{"compound": "Rb2TlNbCl6", "space_group": "I4/m", "method": "HSE06", "computed bandgap [eV]": 1.8}
{"compound": "VPt8", "space_group": "I4/mmm", "method": "r2SCAN", "main component Vzz of the EFG tensor at V [×10²¹ V/m²]": -1.13, "vanadium electric field gradient (EFG) asymmetry parameter": 0.00, "magnitude of CQ(V) [MHz]": 1.42, "highest-frequency V NQR line [MHz]": 0.305}
{"compound": "Ra2PtCmO6", "space_group": "Fm-3m", "method": "r2SCAN", "Pt 5d electron count per atom (filled states)": 7.4, "platinum 5d band centre (filled states only, Fermi level at zero) [eV]": -4.18, "Cm 6d orbital occupancy per atom": 1.5, "centre of gravity of the filled curium 6d states with respect to the Fermi energy [eV]": -3.60, "Cm 5f orbital occupancy per atom": 7.0, "centre of gravity of the filled curium 5f states with respect to the Fermi energy [eV]": -1.51}
{"compound": "ScNi5Al7", "space_group": "Imm2", "method": "r2SCAN", "elastic constant C44 [GPa]": 85.8, "elastic constant C55 [GPa]": 72.6, "elastic constant C66 [GPa]": 83.2}